Compound; Symmetry; Case; Method; Remark; Highest power factor over relaxation time (300 K) [×10¹⁰ W/(m K² s)]; Highest power factor over relaxation time (600 K) [×10¹⁰ W/(m K² s)]; Highest power factor over relaxation time (900 K) [×10¹⁰ W/(m K² s)]
Cd2UO5; No. 15; conduction electrons; HSE06 + SOC; The electrons are so heavy that they may hop rather than move in bands, which the calculation assumes; 2.8; 1.6; 1.3